## non-crystalline Te53Ge34Se13
r2SCAN+rVV10 results
remark: a learned potential made the glass
mass density ρm: 5.24 g/cm^3

## non-crystalline Te68Ge32
r2SCAN+rVV10 results
remark: a learned potential made the glass
mass density ρm: 5.46 g/cm^3

## amorphous Sn57Zn25In18 oxide
r2SCAN+rVV10 results
remark: a learned potential made the glass
dens.: 6.477 g/cm^3
Young's modulus (Y): 119.115 GPa
average cation coordination: 5.536
avg. bond length: 2.076 angstrom
formation energy E_f: -1.733 eV atom⁻¹

## non-crystalline TiO2/Y2O3-doped HfO2 (7.4 mol% TiO2 and 6.4 mol% Y2O3)
r2SCAN+rVV10 results
remark: a learned potential made the glass
dens.: 8.620 g/cm^3
Young's modulus (Y): 136.171 GPa
average cation coordination: 6.330
avg. bond length: 2.116 angstrom
formation energy E_f: -3.714 eV atom⁻¹

## non-crystalline Y0.79Al0.21O1.35N0.1
r2SCAN+rVV10 results
remark: a learned potential made the glass
mass density ρm: 4.82 g/cm^3

## non-crystalline HfO2-Al2O3-TiO2 (20.5 mol% Al2O3 and 18.1 mol% TiO2, balance HfO2)
r2SCAN+rVV10 results
remark: a learned potential made the glass
mass density ρm: 7.01 g/cm^3

## non-crystalline SiO2-P2O5-Al2O3 (15.2 mol% P2O5 and 11.4 mol% Al2O3, balance SiO2)
r2SCAN+rVV10 results
remark: a learned potential made the glass
dens.: 2.326 g/cm^3
Young's modulus (Y): 62.409 GPa
average cation coordination: 4.030
avg. bond length: 1.622 angstrom
formation energy E_f: -2.828 eV atom⁻¹

## amorphous Si27Sb8As7Se58
r2SCAN+rVV10 results
remark: a learned potential made the glass
mass density ρm: 3.73 g/cm^3

## non-crystalline Al2O3-SiO2-MgO-TiO2 (35.1 mol% Al2O3, 17.6 mol% MgO and 10.8 mol% TiO2, balance SiO2)
a learned potential results
dens.: 2.732 g/cm^3
atomic density: 78.978 atoms/nm³
mean coordination of the cations: 4.366

## non-crystalline HfO2-TiO2 (28 mol% TiO2, balance HfO2)
r2SCAN+rVV10 results
remark: a learned potential made the glass
mass density ρm: 8.09 g/cm^3

## non-crystalline Ta2O5-Y2O3 (48 mol% Y2O3, balance Ta2O5)
r2SCAN+rVV10 results
remark: a learned potential made the glass
dens.: 6.966 g/cm^3
Young's modulus (Y): 106.091 GPa
average cation coordination: 6.358
avg. bond length: 2.158 angstrom
formation energy E_f: -3.449 eV atom⁻¹

## non-crystalline Te34Ge28Se24Sb14
r2SCAN+rVV10 results
remark: a learned potential made the glass
mass density ρm: 5.24 g/cm^3

## amorphous Ge38In9Se53
r2SCAN+rVV10 results
remark: a learned potential made the glass
mass density ρm: 4.98 g/cm^3

## non-crystalline Ge47Se30Te23
r2SCAN+rVV10 results
remark: a learned potential made the glass
mass density ρm: 5.11 g/cm^3

## non-crystalline HfO2-doped In2O3 (11.3 mol% HfO2)
r2SCAN+rVV10 results
remark: a learned potential made the glass
dens.: 7.008 g/cm^3
Young's modulus (Y): 108.154 GPa
average cation coordination: 5.613
avg. bond length: 2.154 angstrom
formation energy E_f: -1.901 eV atom⁻¹

## a-Zr76Fe24
r²SCAN results
remark: a learned potential made the glass
mass density ρm: 6.77 g/cm^3

## amorphous Si66Al26Ta8 oxynitride with 35% N
a learned potential results
dens.: 3.222 g/cm^3
atomic density: 78.532 atoms/nm³
mean coordination of the cations: 4.128

## non-crystalline ZnO-Ga2O3-SiO2 (20.5 mol% SiO2 and 13.6 mol% Ga2O3, balance ZnO)
r2SCAN+rVV10 results
remark: a learned potential made the glass
mass density ρm: 4.69 g/cm^3

## non-crystalline ZnO-MgO (30 mol% MgO, balance ZnO)
r2SCAN+rVV10 results
remark: a learned potential made the glass
dens.: 4.710 g/cm^3
Young's modulus (Y): 95.067 GPa
average cation coordination: 4.097
avg. bond length: 1.979 angstrom
formation energy E_f: -1.897 eV atom⁻¹

## non-crystalline Se66As24Sn10
r2SCAN+rVV10 results
remark: a learned potential made the glass
dens.: 4.540 g/cm^3
Young's modulus (Y): 16.420 GPa
mean coordination: 2.483
avg. bond length: 2.472 angstrom
formation energy E_f: -0.101 eV atom⁻¹

## non-crystalline Si0.78Al0.22O0.42N0.98
r2SCAN+rVV10 results
remark: a learned potential made the glass
dens.: 2.889 g/cm^3
Young's modulus (Y): 193.031 GPa
average cation coordination: 3.996
avg. bond length: 1.742 angstrom
formation energy E_f: -1.624 eV atom⁻¹

## non-crystalline Te42Ge36As22
r2SCAN+rVV10 results
remark: a learned potential made the glass
dens.: 5.330 g/cm^3
Young's modulus (Y): 28.015 GPa
mean coordination: 2.957
avg. bond length: 2.618 angstrom
formation energy E_f: 0.077 eV atom⁻¹

## non-crystalline Te44Ge26Se25As5
r2SCAN+rVV10 results
remark: a learned potential made the glass
mass density ρm: 4.99 g/cm^3

## amorphous Ga11Sb7Se82
r2SCAN+rVV10 results
remark: a learned potential made the glass
dens.: 4.533 g/cm^3
Young's modulus (Y): 17.032 GPa
avg. bond length: 2.437 angstrom
formation energy E_f: -0.134 eV atom⁻¹